First-principles data

Sc2Zn3 [I4/mmm], start: r²SCAN by G₀W₀@r2SCAN → G0W0 electron lifetime at 2 eV 2.83 fs, λ$_{IMFP}$ of electrons at an energy of 2 eV (G0W0) 0.8 nm, quasihole lifetime at 2 eV from one-shot GW 5.1 fs, G0W0 hole inelastic mean free path at 2 eV 2.8 nm, λ$_{IMFP}$ of electrons at an energy of 5 eV (G0W0) 0.4 nm
Pd$_{3}$Sn$_{2}$Sb [Cmcm, #63] by r2SCAN+rVV10 → average volume per atom 20.0 Å³ per atom